[DFT (r2SCAN)] MgZrAg (P4/nmm): net magnetic moment μ = 0.00 μB/atom
[DFT (r2SCAN)] SrPd2Al5 (Immm, no. 71): net magnetic moment μ = 0.00 μB/atom
[DFT (r2SCAN)] TiCr2AlC2 (P63/mmc): net magnetic moment μ = 0.00 μB/atom
[rev-vdW-DF2] α-SnSe (Pnma): net magnetic moment μ = 0.00 μB/atom
[DFT (r2SCAN)] Ir2TiAl (I4/mmm, no. 139): net magnetic moment μ = 0.00 μB/atom
[DFT (r2SCAN)] Ce3Th4O14 (C2/m, no. 12): net magnetic moment μ = 0.00 μB/atom
[DFT (r2SCAN)] In2GaS4 (Fd-3m, no. 227): net magnetic moment μ = 0.00 μB/atom
[DFT (r2SCAN)] In3AlO6 (Ia-3): net magnetic moment μ = 0.00 μB/atom
[DFT (r2SCAN)] niobium tin carbide MAX phase: net magnetic moment μ = 0.00 μB/atom
[r2SCANh] anatase (titania): net magnetic moment μ = 0.00 μB/atom
[DFT (r2SCAN)] PdGa (P213): net magnetic moment μ = 0.00 μB/atom
[DFT (r2SCAN)] ZnAl3 (Pm-3m): net magnetic moment μ = 0.00 μB/atom